First-principles data

Compound & System & Theory & Shortest bond from adsorbate Br to surface Mo [Å] \\
\hline
Br$_2$/Mo(110), clean surface & coverage 0.89 per nm², reacted: split into 2 × Br (on Mo), 1 Br-Br bond opened & rev-vdW-DF2 & 2.63 \\